Simulation summary

r2SCAN predicts that LaYAl6 (R3m) has an unscreened free-carrier plasma energy ħω_p of 3.40 eV, a smallest principal value of unscreened ħω_p of 3.09 eV, a lowest volume plasmon energy Ep of 14.01 eV, a localised surface plasmon Q factor (−ε1/ε2) for 633 nm light of 0.07, a solar absorptivity of the opaque material of 37 % and a visible light transmittance of a 10 nm film of 14 %.

r²SCAN+U+rVV10 predicts that Co3MnO8 (R-3m) has a Weiss temperature of -11 K.

r2SCAN predicts that Ba2PaNpO6 (Fm-3m) has a μ_0M_s of 0.26 T and a Fermi-level spin polarization of 100 %.

r2SCAN gives Ca2AgSi3 (Fmmm) a bulk modulus B0 of 68 GPa.

HSE06 gives Li2NpS3 (C2/m) a calculated smallest valence-to-conduction band separation at the same k-point of 2.54 eV.

r²SCAN+U predicts that Ca2MnTiO6 (I4/m) has a formation energy of -3.00 eV/atom.

r2SCAN predicts that Zr3NbN4 (R-3m) has a L* value of 94, a CIELAB a* of 1, a colour coordinate b* of 7 and a CIELAB chroma of 7.

r²SCAN+rVV10 shifted to the HSE06 gap gives C12H10Cl2CsN2O4 (P-1) a refractive index in the long-wavelength limit of 2.18, an optical dielectric constant of 4.75, an index of refraction n for 589 nm light of 1.95, a Δn (long-wavelength limit) of 0.696, a refractive-index anisotropy at 589 nm of 1.027 and an energy at which direct absorption first reaches 1 per micrometre of 0.78 eV.

r²SCAN+rVV10 predicts that francisite-type BiCu3O2(SeO3)2I has a bulk modulus B0 of 63 GPa.

r²SCAN+rVV10 predicts that C6H8BrNO (P21/c) has a bulk modulus B0 of 17 GPa.

r2SCAN gives Ti7Sn4 (R-3m) a net magnetic moment μ of 0.00 μB per atom.

r2SCAN gives Sc3Pd4Si4 (Immm) a Re εr at 633 nm wavelength of 5.8 and an imaginary relative permittivity (2nk) at 633 nm of 20.

r2SCAN predicts that YFeC2 (Amm2) has an elastic tensor component C44 of 120 GPa, an elastic tensor component C55 of 70.6 GPa and an elastic tensor component C66 of 77.4 GPa.

r2SCAN gives Co5Ni3 (Cmmm) a net magnetic moment μ of 1.42 μB per atom.

r²SCAN+U+rVV10 predicts that Tl2MnCl3F (Immm) has a formation energy of -1.64 eV/atom.

r2SCAN predicts that La2Ni4InSi3 (P-4m2) has an electric field gradient Vzz at La of 7.15 ×10²¹ V/m², a La quadrupolar asymmetry parameter ηQ of 0.33, a magnitude of the La quadrupole coupling constant of 35.6 MHz, a highest zero-field quadrupole resonance frequency of the La nuclei of 7.54 MHz, an electric field gradient Vzz at In of -9.41 ×10²¹ V/m² and an In quadrupolar asymmetry parameter ηQ of 0.00.